DFT results

The reaction Hf(NEtMe)4 → HfC12H32N4(H)* (in which the surface's O-H bond parts, with what it took from the surface in brackets; Hf(NEtMe)4 = tetrakis(ethylmethylamido)hafnium) on amorphous HfO₂ surface bearing 6.7 OH groups per nm² (simulation cell cross-section 1.19 nm²) was studied in rev-vdW-DF2//r2SCAN+rVV10 (remark: not checked against measurements; one patch of a glass that a learned potential made), where its adsorbed-product state energy with respect to the isolated reactants equals -2.44 eV.
Within transition-state theory on HSE06-D3(BJ)//r2SCAN+rVV10, the reaction AlH3(NMe3) → AlH3* + NMe3 (AlH3(NMe3) = trihydrido(trimethylamine)aluminium) on amorphous SiO2 with 4.1 OH per nm² (1.45 nm² cell, gas at 10 Pa) (remark: r2SCAN+rVV10 missed its lab check on sticking probabilities; one patch of a glass that a learned potential made; the saddle may be that of another motion; the slab has a lower form) is found to have a log10 of the net rate per site in s⁻¹ at 150 °C, ignoring competing reactions of 0.7, a log10 of the net rate per site in s⁻¹ at 250 °C, ignoring competing reactions of 2.4, a log10 of the net rate per site in s⁻¹ at 350 °C, ignoring competing reactions of 2.5 and a log10 of the net rate per site in s⁻¹ at 450 °C, ignoring competing reactions of 2.5.
The reaction [C7H5O2]* + Ru(tmm)(CO)3 → [C7H5O2]Ru(tmm)(CO)2* + CO (Ru(tmm)(CO)3 = tricarbonyl(trimethylenemethane)ruthenium) at a full inhibitor layer of benzoic acid (bound by PhCOOH → C7H5O2* + ½ H2; 5.6 per nm²), less one molecule per cell, on clean TiN (100) facet (1.78 nm² supercell, gas pressure 10 Pa) was studied in transition-state theory on r2SCAN+rVV10 (remark: not checked against measurements; from a constrained structure, not a true saddle; the final products' energy is unknown; with estimated vibrations), where its log10 of the net rate per site in s⁻¹ at 150 °C, ignoring competing reactions equals -82.1, its log10 of the net rate per site in s⁻¹ at 250 °C, ignoring competing reactions equals -66.9 and its log10 of the net rate per site in s⁻¹ at 350 °C, ignoring competing reactions equals -56.5.
Within transition-state theory on optB88-vdW//r2SCAN+rVV10, the reaction [C3H4F3S]* + Ru(tmm)(CO)3 → [C3H4F3S]Ru(tmm)(CO)2* + CO (Ru(tmm)(CO)3 = tricarbonyl(trimethylenemethane)ruthenium) at a full inhibitor layer of CF3C2H4SH (bound by CF3C2H4SH → C3H4SF3* + ½ H2; 5.7 per nm²), less one molecule per cell, on bare Ru(0001) (1.57 nm² cell, gas at 10 Pa) (remark: not checked against measurements; other bonds change too; the reference layer relaxed to a lower form; the separated products may be too high; with estimated vibrations) is found to have a kB T² d ln k_des/dT for the gaseous product at 250 °C of 1.45 eV and a lg(k_des/s⁻¹) for gaseous product desorption, T = 250 °C of 0.7.
The reaction Hf(NMe2)4 → C8H23HfN4* + H* (by C-H scission; Hf(NMe2)4 = tetrakis(dimethylamido)hafnium) at a full inhibitor layer of phenylphosphonic acid (bound by PhPO3H2 → PC6H6O3* + ½ H2; 2.0 per nm²) on bare W(110) (1.48 nm² cell) was studied in r2SCAN+rVV10 (remark: not checked against measurements; an unconfirmed saddle; other bonds change too; the true top may be higher), where its TS energy relative to separated reactants equals -1.10 eV and its ΔETS, inhibited minus uninhibited surface, each at its best site equals 2.52 eV.